Calculated properties

compound, symmetry, method, computed electronic band gap [eV]
SrYMg6, "Amm2, orthorhombic", r2SCAN meta-GGA, 0.00
Sr3VBr8, "C222, orthorhombic", r²SCAN+U+rVV10, 3.18
TlLuBeS3, "Cmcm, orthorhombic", HSE06 hybrid DFT, 3.04
Sr4Te2SeS, "P2/m, monoclinic", HSE06 hybrid DFT, 2.45